DFT results

La2AuZn4Al3 (No. 115), neutral gold-on-zinc antisite defect (site 1 of 3), 30 atoms per supercell, pure elements as reference by r²SCAN => formation energy -0.73 eV
Cu3Ge (P63/mmc), (10-10) surface, 13.6 Å film by r2SCAN+rVV10 => electronic density of states near the Fermi level (within about 0.2 eV) 0.327 states/eV per atom
FeIr2 (No. 11), neutral missing iron atom, Ir-rich case, periodic cell with 24 atoms by HSE (remark: doubtful: it includes the strain energy of another functional's geometry) => formation energy 1.88 eV
Sr3SSe2 (No. 71) by PBEsol+D3 => calculated widest DOS gap near the Fermi level E_F 2.406 eV, calculated highest occupied to lowest unoccupied eigenvalue gap 2.406 eV